Simulation summary

amorphous Si3N4 with 4.3 F and 4.3 NH per nm², etch step (*N)SiF3 + HF(g) + NH3(g) → *NH + NH3(g) + SiF4(g) (HF breaking the last Si-N back bond, with NH3 as the proton's relay; once the site has reacted with 2 HF), at the Si that starts bonded to F at 1.57, F at 1.58, F at 1.58 and N at 1.67 Å, whose 1.67 Å bond breaks, 1.16 nm² cell by HSE06-D3(BJ)//r2SCAN+rVV10 (remark: r2SCAN+rVV10 missed its lab check on barriers; its edge-sharing tetrahedra may be unusually reactive; one patch of a glass that a learned potential made; one site of one small amorphous model; the surface is metastable, as it has a lower form) => activation barrier (from the adsorbed state) 0.64 eV, transition-state energy (relative to the separated reactants) -0.60 eV, reverse barrier (from the adsorbed products) 0.40 eV, overall barrier (largest rise from any state to a later one, desorption included) 0.94 eV
bare (100) face of TiN, reaction hexyne → C6H9* + H* (by C-H scission, with the H going to the surface's N; hexyne = 3-hexyne), surface cell area 1.16 nm² by optB88-vdW//r2SCAN+rVV10 (remark: r2SCAN+rVV10 missed its lab check on barriers) => activation barrier (from the adsorbed state) 1.18 eV, transition-state energy (relative to the separated reactants) 0.22 eV
amorphous Al2O3 with 7.2 F per nm², ligand transfer F* + SnCl4 → Cl* + SnFCl3, which hands Cl to a top Al atom (originally bonded to 2 O and 2 F), 1.11 nm² cell by ωB97M-V//r2SCAN+rVV10 (remark: r2SCAN+rVV10 missed its lab check on barriers; a higher saddle may lie on the way; a lower path may exist; one patch of a glass that a learned potential made; the surface is metastable, as it has a lower form) => activation barrier (from the adsorbed state) 0.81 eV, transition-state energy (relative to the separated reactants) 0.03 eV, reverse barrier (from the adsorbed products) 0.62 eV, overall barrier (largest rise from any state to a later one, desorption included) 1.34 eV
Ge(111) surface with all other surface sites capped by H, reaction Cl* + H* → HCl(g) (recombinative desorption) at two neighbouring top atoms (Ge-Cl and Ge-H), 1.25 nm² supercell by r2SCAN+rVV10 (remark: this method missed its lab check on barriers; no saddle was found) => activation barrier 2.40 eV
pristine Cu(111), reaction PhSH → SPh* + H* (by S-H scission; PhSH = benzenethiol), surface cell area 0.88 nm² by r2SCAN+rVV10 (remark: this method missed its lab check on barriers) => activation barrier (from the adsorbed state) 0.33 eV, transition-state energy (relative to the separated reactants) -0.84 eV
ruthenium (0001) surface with an ordered (2×2) oxygen adlayer in hcp hollows at 1/4 monolayer coverage, reaction aniline → C6H6N* + H* (by C-H scission, on the surface's metal atoms), surface cell area 1.01 nm² by r2SCAN+rVV10 (remark: this method missed its lab check on barriers) => activation barrier (from the adsorbed state) 1.07 eV, transition-state energy (relative to the separated reactants) -0.71 eV
hydroxylated monoclinic HfO$_2$($\bar{1}$11) surface with terminal and bridging OH densities of 2.3 and 2.3 nm⁻², respectively, reaction O-H* + AlEt3 → O-AlEt2* + C2H6 (first ligand exchange), 1.31 nm² supercell by RPBE//r2SCAN+rVV10 (remark: r2SCAN+rVV10 missed its lab check on barriers; other bonds change too) => activation barrier (from the adsorbed state) 0.42 eV, transition-state energy (relative to the separated reactants) 0.19 eV, reverse barrier (from the adsorbed products) 1.18 eV
amorphous SiO$_2$ surface with an OH density of 4.1 nm⁻², reaction C2H5O* + H2O → EtOH + OH* at a full inhibitor layer of ethanol (bound by EtOH + OH* → C2H5O* + H2O; 3.4 per nm²), surface cell area 1.45 nm² by rev-vdW-DF2//r2SCAN+rVV10 (remark: r2SCAN+rVV10 missed its lab check on layers' densities and losses; a lower path may exist; one patch of a glass that a learned potential made; the slab has a lower form) => activation barrier (from the adsorbed state) 1.51 eV, transition-state energy (relative to the separated reactants) 0.96 eV
otherwise hydrogen-covered silicon (001)-(2×1) surface, reaction Si2H6(g) → SiH3* + SiH3* (dissociative adsorption; SiH3 goes to the Si atom and SiH3 to the Ga atom) at the two atoms of one dimer (bare Si and bare Ga), 2.36 nm² supercell by HSE06-D3(BJ)//r2SCAN+rVV10 (remark: r2SCAN+rVV10 missed its lab check on barriers) => activation barrier (from the adsorbed state) 0.52 eV, transition-state energy (relative to the separated reactants) -0.09 eV, overall barrier (largest rise from any state to a later one) 0.52 eV
Si(110) surface with all other surface sites capped by H, reaction CH3* + H* → CH4(g) (recombinative desorption) at two top atoms that surface each other across a trough (Ge-CH3 and Ge-H), 1.25 nm² supercell by RPBE//r2SCAN+rVV10 (remark: r2SCAN+rVV10 missed its lab check on barriers; a state with two lone dangling bonds may have a lower, spin-polarized form) => activation barrier (from the start of the path) 2.21 eV, reverse barrier (from the adsorbed products) 1.36 eV
otherwise hydrogen-covered silicon (001)-(2×1) surface, reaction GeCl2(g) → GeCl2* (addition to dangling bonds; the Ge atom bridges the two sites) at the two atoms of one dimer (bare Si and bare Si), 2.36 nm² supercell by rev-vdW-DF2//r2SCAN+rVV10 (remark: r2SCAN+rVV10 missed its lab check on barriers; a barrierless path may exist; a lower path may exist) => activation barrier (from the adsorbed state) 1.25 eV, transition-state energy (relative to the separated reactants) -0.85 eV, reverse barrier 0.64 eV
bare Ir(111) surface, reaction C5H5* + H* → CpH (ligand's removal by adsorbed hydrogen; following CpH → C5H5* + H*), 1.02 nm² supercell by rev-vdW-DF2//r2SCAN+rVV10 (remark: not checked against measurements) => activation barrier 0.87 eV, reverse barrier (from the adsorbed products) 0.30 eV, overall barrier (largest rise from any state to a later one, desorption included) 2.48 eV
hydrogenated silicon-rich silicon nitride (SRN, a-SiN:H, H atomic fraction 13%) represented by Si$_{52}$N$_{56}$H$_{16}$, reaction Si-N + H2O → Si-OH + H-N of one molecule with one Si-N bond, at one 1.73 Å bond picked as typical, with the attacked Si bonded to 1 H, 2 N and 1 Si, and the leaving N to 3 Si at angles of 108° and 127° to the bond by rev-vdW-DF2 on r2SCAN+rVV10 geometries (remark: barely checked against measurements; the glass is a bond-switching model; other bonds change too; probably about 0.2 eV too low, to judge by coupled cluster on molecules; includes the molecule's move from another atom, where it may react more easily; the attacked bond doesn't fully break) => activation barrier (from the molecule's lowest state beside the bond) 1.86 eV
Mo(110), with half a layer of O in threefold hollows (2×1), reaction SiMe3(NMe2) → C5H14NSi* + H* (by C-H scission, on the surface's metal atoms; SiMe3(NMe2) = (dimethylamino)trimethylsilane), 1.12 nm² cell by rev-vdW-DF2//r2SCAN+rVV10 (remark: r2SCAN+rVV10 missed its lab check on barriers) => activation barrier (from the adsorbed state) 0.33 eV, transition-state energy (relative to the separated reactants) -0.40 eV
clean Si0.75Ge0.25(001)-2×1, strained to the lattice of Si (−1.0%), reaction Si2H6(g) → Si2H5* + H* (dissociative adsorption) at the two atoms of one dimer (bare Si and bare Si), 2.36 nm² cell by rev-vdW-DF2//r2SCAN+rVV10 (remark: r2SCAN+rVV10 missed its lab check on barriers; one random arrangement of the alloy) => activation barrier (from the adsorbed state) 0.25 eV, transition-state energy (relative to the separated reactants) -0.30 eV, reverse barrier 1.92 eV, overall barrier (largest rise from any state to a later one) 0.25 eV
bare Al(111) surface, reaction SiMe3* → SiMe2* + Me* (further dissociation; following SiMe3(NMe2) → SiMe3* + NMe2*; the grafted Si is bonded to one Al of the surface), 1.10 nm² supercell by rev-vdW-DF2//r2SCAN+rVV10 (remark: not checked against measurements) => activation barrier (from the start of the path) 1.16 eV, reverse barrier 1.01 eV